Computed values

At the RPBE//rev-vdW-DF2 level, the reaction Ir(hfac)(CO)2* + H* → Ir(CO)2* + Hhfac* on Ir(211) (Hhfac: hexafluoroacetylacetone (enol), hfac: hexafluoroacetylacetonate) (remark: the path may rise further; only an estimate, as no saddle converged) shows a reaction barrier referenced to the separately adsorbed reactants of 1.22 eV.